Mg2SnSiO6 (R3), +3% biaxial strain in the (0001) plane | PBEsol+D3(BJ) | mean electron effective mass 0.36 electron masses
YLuAl2O6 (yttrium lutetium aluminum oxide) (I-42m, tetragonal), cell parameters taken from LaLuAl2O6 | GGA-PBEsol | mean electron effective mass 0.71 electron masses
ordered AlP0.6As0.4 (I-4m2, tetragonal) | LAK (remark: doubtful) | mean electron effective mass 0.41 electron masses
K2TaNbO6 (P4/mmm) | mBJ (remark: doubtful) | mean electron effective mass 0.53 electron masses
ordered Ge1.5Si1.5N4 (Pm, monoclinic), ε_biax = -3% in the (001) plane | PBE+D3(BJ) | mean electron effective mass 0.39 electron masses
Ga2AlP2As (P3m1, trigonal) | GGA-PBEsol | mean electron effective mass 0.36 electron masses
cubic CsGeI3 | AM05 | mean electron effective mass 0.08 electron masses
WMoSe2Te2 (Imm2), +3% uniaxial strain along [001] | GGA-PBE | mean electron effective mass 0.57 electron masses
KAlZr2O6 (potassium aluminum zirconium oxide) (P4/mmm, tetragonal) | SCAN | mean electron effective mass 0.38 electron masses
cubic perovskite CsMgF3, -3% uniaxial strain parallel to [111] | r²SCAN | mean electron effective mass 0.44 electron masses
ScLuAl2O6 (I-42m) | GGA-PBE | mean electron effective mass 1.17 electron masses
Sc2GaAlO6 (scandium gallium aluminum oxide) (P-6m2, hexagonal), -3% (0001) biaxial strain, out-of-plane dimension fixed | DFT-LDA | mean electron effective mass 0.63 electron masses
BaCaCu4O4 (barium calcium copper oxide) (I-4m2, tetragonal) | DFT-LDA | mean electron effective mass 0.37 electron masses
TaSbO5 (Cmmm, orthorhombic) | GGA-PBE | mean electron effective mass 0.26 electron masses
KHF2 (I4/mcm), +1.5% uniaxial strain along [100], other dimensions held | GGA-PBE | mean electron effective mass 0.57 electron masses
ZnSe (zinc selenide), +3.6% (001) biaxial strain, out-of-plane dimension fixed | rev-vdW-DF2 | mean electron effective mass 0.07 electron masses [experiment: unstrained ZnSe (F-43m): electron mass = 0.141 m_e (cyclotron mass at 117 meV photon energy, cyclotron resonance)]